DFT results

[transition-state theory on optB88-vdW//r2SCAN+rVV10 (no better than guessing on published processes)] bare Ir(111) versus methylated amorphous SiO2 (a model of SiOCH), with 2.8 Si-CH3 and 1.4 OH per nm², initial uptake of bis(ethylcyclopentadienyl)ruthenium with no inhibitor, precursor at 10 Pa (remark: r2SCAN+rVV10 missed its lab check on sticking probabilities; first steps on ideal surfaces, not a film's selectivity; one patch of a glass that a learned potential made; the limits are for a further step that takes 1 s or no time; the slab may have a lower form; this approach missed its lab check on selectivity; uptake on Ir(111) may be too high; uptake on SiOCH may be too high): lower limit of log_10[R_uptake(Ir(111))/R_uptake(SiOCH)] at 150 °C = 14.4, upper bound on log10 of the uptake-rate ratio, Ir(111) to SiOCH, at 150 °C = 18.1